* amorphous In-Ga-O with In:Ga = 2:1, In atom (bonded to 4 O; to 5 O without the defect; 2.53 Å from the defect) at an O vacancy holding one H (charge +1; as H on metal; the missing O was bonded to 4 In; nearest metals In at 2.2 Å, In at 2.2 Å, In at 2.5 Å, In at 2.6 Å and Ga at 3.6 Å): LAK on r2SCAN geometries (remark: such values missed their lab check, which had only other elements; a learned potential made the glass; the sign means little, as η is near 1) ¹¹⁵In quadrupole coupling C_Q (eQV_zz/h) 259 MHz
* amorphous In-Zn-O with In:Zn = 2:1, In atom (bonded to 6 O at 2.13 to 2.41 Å), defect-free quenched configuration #7: DFT (r2SCAN) (remark: such values missed their lab check, which had only other elements; a learned potential made the glass) ¹¹⁵In quadrupole coupling C_Q (eQV_zz/h) 135 MHz, quadrupole asymmetry parameter η 0.78
* amorphous In-Zn-O with In:Zn = 5:1, In atom (bonded to 5 O; 3.44 Å from the defect) at interstitial H (charge -1; as H on metal; nearest metals Zn at 1.7 Å, In at 2.0 Å, Zn at 2.5 Å, Zn at 3.2 Å and In at 3.3 Å): HSE06 on r2SCAN geometries (remark: such values missed their lab check, which had only other elements; a learned potential made the glass; usually not the lowest form at this charge) ¹¹⁵In quadrupole coupling C_Q (eQV_zz/h) 202 MHz
* amorphous In-Ga-Zn oxide (In:Ga:Zn = 3:2:1), In atom (with a share of the trapped electrons; neighbours O at 2.06, 2.20, 2.25, 2.26 and 2.42 Å; nearest metal In at 2.93 Å; 3.33 Å from the defect) at an O vacancy holding one H (charge -1; as H on metal; the missing O was bonded to 2 In and 1 Ga; nearest metals Ga at 1.9 Å, In at 2.3 Å, In at 2.3 Å, In at 3.3 Å and In at 3.5 Å): DFT (r2SCAN) (remark: such values missed their lab check, which had only other elements; a learned potential made the glass; it may ionize in a larger cell; metals trap two of the electrons, and in HSE06 such forms are almost never as stable as charge +1) ¹¹⁵In quadrupole coupling C_Q (eQV_zz/h) -176 MHz, quadrupole asymmetry parameter η 0.75